Calculations on Ca<sub>3</sub>HgO<sub>4</sub> (P4/mmm) with r2SCAN+rVV10 yield a cell volume per atom of 13.8 Å³ per atom.

Calculations on In<sub>2</sub>Ga<sub>2</sub>P<sub>2</sub>SbAs (Pmm2) with MS2 yield a theoretical energy band gap of 0.00 eV.

Calculations on GaPO4 (I-4) with BLYP (remark: doubtful) yield a m<sub>h</sub>* (harmonic average over directions) of 6.017 m0.

With r2SCAN meta-GGA, we obtain for Y2AlN3 (C2/m) a theoretical minimum vertical band gap of 1.048 eV.